Computed values

Task: estimate the r²SCAN result for Nb segregated to the coincidence interface between Ru(0001) and O-terminated alpha-quartz SiO2(0001) (most stable site, one solute atom per 0.82 nm², matched at 13:4 surface cells, rotated by 13.9°, SiO2 strained by -0.9% and -0.9%) (remark: an idealized interface, with no sites tried inside the SiO2).
Answer: nearest O neighbour distance from the Nb solute 2.11 Å, nearest Ru neighbour distance from the Nb solute 2.65 Å, Bader charge of the Nb solute 1.80 e and Voronoi volume VV of solute Nb 13.5 Å3